Computed values

Br5ClCs2Ta [I4mm], Nb_Ta, sublattice concentration 1/4 / r²SCAN / unit-cell parameter a 7.651 Å / lattice parameter c 10.75 Å / average nearest-neighbor distance at the 6-coordinate dopant site 2.576 Å / change in cell volume per atom 0.188 %
Cd5HgTe6 [P1], Cl_Te (site 3 of 3), sublattice concentration 1/18 / r²SCAN / unit-cell parameter a 6.563 Å / b-axis lattice constant 8.055 Å / lattice parameter c 9.282 Å / average nearest-neighbor distance at the 4-coordinate dopant site 2.873 Å / change in cell volume per atom 0.187 %
Hf3S8V [P2/m], Ta_Hf (site 1 of 3), sublattice concentration 1/6 / r2SCAN+D3(BJ) / unit-cell parameter a 6.099 Å / b-axis lattice constant 3.529 Å / lattice parameter c 11.59 Å / average nearest-neighbor distance at the 6-coordinate dopant site 2.463 Å / change in cell volume per atom -1.935 %
CrW [Pm-3m], vanadium-for-W substitution, V doping level: 6.25% / r²SCAN / unit-cell parameter a 3.005 Å / average nearest-neighbor distance at the 8-coordinate dopant site 2.588 Å / change in cell volume per atom -0.589 %